At the r²SCAN level, interstitial Al at the Si core of the 90° Shockley partial in SiC (F-43m) (Burgers vector 1/6⟨112⟩, line along ⟨110⟩, glide plane (111), core structure: glide set, with the double-period reconstruction, one defect per 12.3 Å of line) (remark: not checked against measurements) shows a transition level above the bulk valence band (+3/+1, at the core) of 0.83 eV and a transition level above the bulk valence band (+1/-1, at the core) of 1.68 eV.

At the r²SCAN level, Au substituting for Si at an undissociated 60° dislocation in silicon (Fd-3m) (Burgers vector 1/2⟨110⟩, line along ⟨110⟩, glide plane (111), core structure: glide set, with a 5/7 ring and its core atoms paired along the line, one defect per 15.4 Å of line) (remark: not checked against measurements) shows a transition level above the bulk valence band (+1/0, in the bulk) of 0.14 eV and a transition level above the bulk valence band (0/-1, in the bulk) of 0.50 eV.